| Crystal | Space group | Theory | Result |
|---|---|---|---|
| C19H15NO4 | P-1, triclinic | HSE06 | calculated band gap 3.7 eV |
| AgGe2BO6 | C2/c, monoclinic | r²SCAN | energy above hull 60 meV/atom; cohesive energy 5.09 eV/atom; density 4.74 g/cm³ |
| CaLa3Mg4 | Pmmm, orthorhombic | r²SCAN | permittivity at 633 nm (ε1) -7.0; permittivity at 633 nm (ε2) 16 |
| V2IrPd | P4/mmm, tetragonal | r²SCAN | interband ε2 (3 eV) 25; interband ε2 (5 eV) 9.9 |
| UTiO5 | C2/c | r²SCAN | electron density of states mass 19 m_e; effective density of conduction states at 300 K 2.1e+21 per cm³; distance to the next conduction band 0.00 eV; hole mass 1.8 m_e; hole density of states mass 6.2 m_e; effective density of valence states at 300 K 3.9e+20 per cm³ |
| Rh2Al8Ge | C2/m, monoclinic | r²SCAN | states at the Fermi level per eV per atom of its element (Rh 4d) 0.23; states at the Fermi level per eV per atom of its element (Al 3p) 0.19; states at the Fermi level per eV per atom of its element (Ge 4s) 0.097; states at the Fermi level per eV per atom of its element (Ge 4p) 0.23 |
| Gd3ZnO | Pm-3m, cubic | r²SCAN | reflectance (450 nm) 44 %; reflectance (550 nm) 50 %; reflectance (633 nm) 52 %; reflectance (650 nm) 52 % |
| C14H8F16I2N2 | P-1 | r2SCAN+rVV10 | mean electron mass 6.60 electron masses |
| Li4Hg4In3 | P2/m | r²SCAN | energy of formation -0.3 eV per atom |
| FeGa2Se4 | I-4 | r²SCAN | bulk over shear modulus 2.37; longitudinal sound speed 3.61 km/s; transverse sound speed 1.87 km/s; mean sound speed 2.10 km/s; Debye temperature 215 K; minimum lattice thermal conductivity 0.49 W/(m K) |
| CsCu2IBrCl | P21/m, monoclinic | r2SCAN+rVV10 shifted to the HSE06 gap | refractive index at 589 nm (at 38° from a) 1.98; refractive index at 589 nm (along b) 2.01; refractive index at 589 nm (at 20° from c) 2.05 |
| Li4Dy3TmS8 | R-3m, rhombohedral | r²SCAN | mean electron mass 0.53 electron masses |